First-principles data

r2SCAN+rVV10 gives initially bare Nb(110), after adsorbing 13.0 N per nm² (0.92 nm² cell) (remark: a rebuilt layer, which a real surface needn't reach) a ⟨q_Bader⟩ before modification, surface Nb sites taking up 1 added N of 0.04 e, a mean net atomic charge (Bader) after modification, surface Nb with 1 added N neighbours of 0.31 e, a mean interatomic distance, prior to modification, along the Nb–Nb back bonds that stay intact, for surface Nb binding 1 added N of 2.848 Å and a dbb(Nb–Nb), mean over intact back bonds, after modification, surface Nb bonded to 1 added N of 2.917 Å.
LAK on r2SCAN geometries gives an O atom (bonded to 3 Ga; 2.71 Å from the defect) at interstitial H (charge +1; as a hydroxyl; nearest metals Ga at 2.3 Å, In at 2.5 Å, In at 2.5 Å, Ga at 2.6 Å and Ga at 2.8 Å) in In-Ga-Zn oxide (amorphous, 1:4:1 metal atomic ratio) (remark: such values missed their lab check; a learned potential made the glass) a NQCC C_Q for ¹⁷O of 5.86 MHz.